With r²SCAN+rVV10, we obtain for trigonal KTlHfCl6 in P-31c, trigonal a ⟨V_Bader⟩(K) of 21.8 Å^3, a ⟨V_Bader⟩(Tl) of 33.2 Å^3, a ⟨V_Bader⟩(Hf) of 11.4 Å^3 and a ⟨V_Bader⟩(Cl) of 34.1 Å^3. Calculations on tetragonal PuSbSe in P4/nmm, tetragonal with r²SCAN+rVV10 yield a ⟨V_Bader⟩(Pu) of 21.1 Å^3, a ⟨V_Bader⟩(Sb) of 27.4 Å^3 and a ⟨V_Bader⟩(Se) of 28.7 Å^3. Calculations on tetragonal Hf4AlP in I422, tetragonal with r²SCAN yield a ⟨V_Bader⟩(Hf) of 18.2 Å^3, a ⟨V_Bader⟩(Al) of 17.3 Å^3 and a ⟨V_Bader⟩(P) of 22.5 Å^3. With r²SCAN, we obtain for monoclinic RbNaOs2O8 in C2/m, monoclinic a ⟨V_Bader⟩(Rb) of 25.9 Å^3, a ⟨V_Bader⟩(Na) of 8.3 Å^3, a ⟨V_Bader⟩(Os) of 13.7 Å^3 and a ⟨V_Bader⟩(O) of 19.5 Å^3.